formula  space group  system  theory  remark  result
Zr3Ti2Zn  P4/mmm  -  DFT-PBEsol  -  cell volume per atom 19.0 Å³ per atom
La2Ni3Ga2  P21/m  Al atom occupying a Ga lattice site, sublattice concentration 1/8  DFT-r2SCAN  -  substitution energy 0.05 eV
Ta5Au  Cmmm  -  SevenNet-l3i5 (machine-learned potential)  -  Debye temperature from elastic wave velocities 156.6 K
ZrNbGa  I4/mmm  (100) facet, 9.6 Å thick film  HSE12s  -  electronic density of states near the Fermi level (within about 0.2 eV) 0.830 states/eV per atom
In2MnTeO8  Cmmm  -  optB86b-vdW+U  -  largest local spin magnetic moment μ_spin 3.164 Bohr magnetons
Rb2NiBr5  I4mm  (100) facet, 7.4 Å thick film  DFT-PBEsol  -  surface energy γ 0.13 J/m²
BaTiV2O8  P-3m1  (10-10) facet, 9.5 Å thick film  DFT-r2SCAN  -  electron affinity χ 4.78 eV
SnPtS3Se  Cm  two-dimensional (2D) nanosheet, 1-layer-thick film  rVV10  -  E_form -0.35 eV/atom
In3Ga2Al2As7  P1  neutral native Ga interstitial, 28-site supercell  DFT-HSE06  -  theoretical largest E_g near the Fermi energy 0.700 eV; theoretical HOMO-LUMO energy gap ΔE_HL 0.000 eV
Mg14CrGa  P-6m2  neutral Cr-on-Mg antisite (next to 1 Cr, 1 Ga and 10 Mg), 32-atom cell, from the pure elements  DFT-PBEsol  -  energy of formation 1.50 eV
BaO6Cl2  Fdd2  Se atom occupying a Cl lattice site, sublattice concentration 1/8  mTASK  -  M_tot per cell 0.999 Bohr magnetons; largest local spin magnetic moment μ_spin 0.237 Bohr magnetons
Al2S2Se  C2/m  two-dimensional (2D) nanosheet, thickness of 2 layers  r2SCAN+D3(BJ)  doubtful  average electron effective mass 0.31 m0
V2Au3  P4/nmm  (110) facet, 4.6 Å thick film  DFT-r2SCAN  not the ground state  largest local spin magnetic moment μ_spin 2.513 Bohr magnetons
SrAuAg  Pnma  (110) facet, 7.9 Å thick film  optB88-vdW  -  electronic density of states near the Fermi level (within about 0.2 eV) 0.408 states/eV per atom
ordered InP0.25As0.75  R-3m  -  SG4  -  electronic density of states near the Fermi level (within about 0.2 eV) 0.550 states/eV per atom
La2AgCu  Pmc21  (110) facet, 3.7 Å thick film  DFT-PBEsol  -  electronic density of states near the Fermi level (within about 0.2 eV) 1.457 states/eV per atom